Simulation summary

Crystal; System; Method; Remark; Thermochemical reaction threshold ΔE(0 K) [eV]
the gas-phase ion-pair formation e⁻ + AlCl2(SH) → AlCl2⁺ + SH⁻ + e⁻; -; r2SCAN-D4//ωB97X-D3(BJ); not checked against measurements; 9.60
MoO⁺ + OH + 2e⁻ channel in electron ionization of gas-phase MoO(OH); -; B2GP-PLYP-D3(BJ)//ωB97X-D3(BJ); "not checked against measurements; a ground state's spin is unsure"; 12.42
the gas-phase dissociative ionization e⁻ + TaO(OMe)2 → TaO(OMe) + OCH3⁺ (rearranged) + 2 e⁻; -; CCSD(T)//ωB97X-D3(BJ); not checked against measurements; 12.10
Si2H5⁻ formation by electron attachment to gas-phase Si2H6 with loss of a neutral hydrogen atom; -; CCSD(T)//ωB97X-D3(BJ); not checked against measurements; 1.95
dissociative electron ionisation of isolated BH(NH2)2 (products: BH(NH2), NH2⁺, 2 e⁻); -; PBE0-D3(BJ)//ωB97X-D3(BJ); not checked against measurements; 16.48
electron-induced loss of a singly charged bromine cation from gas-phase MoBr2 leaving neutral MoBr and 2 free electrons; -; PBE0-D3(BJ)//ωB97X-D3(BJ); not checked against measurements; 15.03
gas-phase dissociative ionization e⁻ + InMe(vinyl) → In(vinyl) + CH3⁺ + 2 e⁻; -; B2GP-PLYP-D3(BJ)//ωB97X-D3(BJ); not checked against measurements; 10.74
DEA reaction of an isolated Ni(N2) molecule yielding Ni⁻ and neutral N2; -; CCSD(T)//ωB97X-D3(BJ); "not checked against measurements; some of this molecule's thresholds have a large triples correction"; -0.24
gas-phase dissociative electron attachment e⁻ + Al(C5Me5) → Al + C5Me5⁻; -; r2SCAN-D4//ωB97X-D3(BJ); not checked against measurements; 2.50
gas-phase dissociative electron attachment e⁻ + HNEt2 → CH3CHNHCH2CH3 + H⁻; parent molecule: diethylamine; r2SCAN-D4//ωB97X-D3(BJ); not checked against measurements; 2.96
BiF4⁻ formation by electron attachment to gas-phase BiF5 with loss of a neutral fluorine atom; -; B2GP-PLYP-D3(BJ)//ωB97X-D3(BJ); not checked against measurements; -2.80
gas-phase dissociative ionization e⁻ + HiPr-fmd → (CH3)2CHNCHNH⁺ (rearranged) + iPr + 2 e⁻; parent molecule: N,N'-diisopropylformamidine; B2GP-PLYP-D3(BJ)//ωB97X-D3(BJ); this method's mean absolute error is over its lab check's limit; 9.15